| Crystal | Symmetry | Method | Calculated band gap [eV] | experiment |
|---|---|---|---|---|
| Hf3Rh2O9 | C2/c, #15 | HSE06 | 2.72 | - |
| In9RbAs8Te2 | P4_2/mmc, #131 | HSE06 | 0.47 | - |
| CuThPO | P4/nmm, #129 | HSE06 | 0.00 | - |
| MoSc22YSe24S24 | P1, #1 | HSE06 | 1.74 | - |
| Ba2Sc2B4O11 | C2/c, #15 | r2SCAN | 3.95 | - |
| GaGe11F24 | P1, #1 | r2SCAN+D4 | 3.42 | - |
| SnTi4O10 | P-1, #2 | HSE06 | 3.52 | - |
| CrFeCa6N6 | P-6, #174 | r2SCAN | 0.25 | - |
| CaNiO3 | Pnma | HSE06 | 0.77 | - |
| Cu4SnS4 | Pnma | HSE06 with spin-orbit coupling | 0.58 | band gap 0.92 eV |
| AlIn2P3 | Imm2, #44 | HSE06 | 2.14 | - |
| GaAc2RbSe5 | I4/mcm, #140 | HSE06 | 1.69 | - |
| NbRhCa2O6 | P2_1/c, #14 | r2SCANh | 2.32 | - |
| Hg9Au2PtPd6 | Cmmm, #65 | r2SCAN | 0.00 | - |
| As15F79CO | Pm, #6 | HSE06 | 5.62 | - |
| Na2GeMoO6 | P-31c | r2SCAN | 2.37 | - |